a-InGaZnO4 at a low density of 5.24 g/cm³, O atom (bonded to 3 In; to 4 In without the defect; 3.54 Å from the defect) at interstitial H (charge +1; as a hydroxyl; nearest metals In at 2.8 Å, Zn at 2.9 Å, In at 3.0 Å, Zn at 3.0 Å and In at 3.1 Å) | DFT (r2SCAN) (remark: not checked against measurements; a learned potential made the glass; includes a lasting rearrangement of the glass; without the cell's charged background, about 0.2 eV higher per unit of positive charge; with the core hole its sign may differ) | initial-state ΔBE(O 1s) vs. the O mean in the defect-free film: -0.35 eV | O 1s binding energy shift in the initial-state approximation, relative to the same atom without the defect: -0.28 eV